DFT results

We ran DFT (LDA) on SnInZn$_{2}$Pd$_{4}$ (P4/mmm, No. 123) and found that its density of states within about 0.2 eV of the Fermi level is 0.365 states/eV per atom. When PdCoZr$_{4}$ (P4/mmm, No. 123) is calculated with DFT-r2SCAN, the density of states within about 0.2 eV of the Fermi level is 0.827 states/eV per atom, the spin polarisation near the Fermi level is 4.26 % and the largest spin moment on one atom is 1.529 μB. We ran DFT-HSE06 on Al$_{2}$CoY (Cmcm, No. 63) (+1.5% [100] uniaxial strain) and found that its density of states within about 0.2 eV of the Fermi level is 0.512 states/eV per atom, its energy relative to the unstrained cell is 1.534 meV/atom and its uniaxial stress, positive in tension is 1.852 GPa. When VTa$_{5}$CN$_{2}$ (P3m1, No. 156) is calculated with SCAN (remark: doubtful), the density of states within about 0.2 eV of the Fermi level is 0.410 states/eV per atom. When ordered RhSn$_{1.5}$Ge$_{0.5}$ (Fmm2, No. 42) (lattice fixed to that of Rh$_{2}$InSn$_{3}$) is calculated with rev-vdW-DF2, the density of states within about 0.2 eV of the Fermi level is 0.434 states/eV per atom. When CuYIn (P63/mmc) is calculated with DFT-r2SCAN, the density of states within about 0.2 eV of the Fermi level is 0.544 states/eV per atom, the shear modulus (Hill average) is 43.86 GPa, the Young's modulus (Hill average) is 110.6 GPa, the Poisson's ratio (Hill average) is 0.261, the longitudinal speed of sound in a polycrystal is 4.442 km/s and the transverse speed of sound in a polycrystal is 2.528 km/s. When CmPt$_{2}$ (Fd-3m, No. 227) is calculated with optPBE-vdW, the density of states within about 0.2 eV of the Fermi level is 0.502 states/eV per atom, the spin polarisation near the Fermi level is 2.87 % and the largest spin moment on one atom is 6.710 μB. We ran r2SCAN+rVV10 on Ni$_{3}$Ti$_{2}$ (C2/m, No. 12) (lattice fixed to that of Ti$_{2}$Pt$_{3}$) and found that its density of states within about 0.2 eV of the Fermi level is 1.050 states/eV per atom. When half-Heusler AgMgSb is calculated with DFT-PBEsol, the density of states within about 0.2 eV of the Fermi level is 0.163 states/eV per atom, the mean Fermi velocity is 7.203 10⁵ m/s, the Drude plasma energy (mean over directions) is 3.097 eV and the resistivity times mean free path, ρλ (mean over directions) is 37.93 10⁻¹⁶ Ω m². We ran DFT-r2SCAN on lonsdaleite-type Sn ((0001)-plane biaxial strain: -1%) and found that its density of states within about 0.2 eV of the Fermi level is 0.025 states/eV per atom, its energy relative to the unstrained cell is 2.153 meV/atom and its mean in-plane stress, positive in tension is -1.030 GPa. We ran r2SCAN+SOC on Zr$_{3}$Y (P-6m2, No. 187) and found that its density of states within about 0.2 eV of the Fermi level is 1.043 states/eV per atom and its mean Fermi velocity is 2.398 10⁵ m/s. When PbZn$_{2}$O$_{4}$ (Cmmm, No. 65) is calculated with DFT-PBEsol, the density of states within about 0.2 eV of the Fermi level is 0.120 states/eV per atom. When CuRh$_{2}$Mo (Pmmm, No. 47) is calculated with r2SCAN+SOC, the density of states within about 0.2 eV of the Fermi level is 0.580 states/eV per atom and the mean Fermi velocity is 5.498 10⁵ m/s. We ran r2SCAN+rVV10 on Ti3S2Se3Te (P3m1) (+1.8% shear strain between [11-20] and [1-100]) and found that its density of states within about 0.2 eV of the Fermi level is 0.290 states/eV per atom, its energy relative to the unstrained cell is 1.092 meV/atom and its shear stress is 0.862 GPa. We ran MS1 on NiSi (P4/nmm) and found that its density of states within about 0.2 eV of the Fermi level is 0.269 states/eV per atom and its mean Fermi velocity is 6.071 10⁵ m/s. When GaTa$_{2}$B (R3m, No. 160) is calculated with r2SCAN+rVV10, the density of states within about 0.2 eV of the Fermi level is 0.294 states/eV per atom and the mean Fermi velocity is 5.432 10⁵ m/s.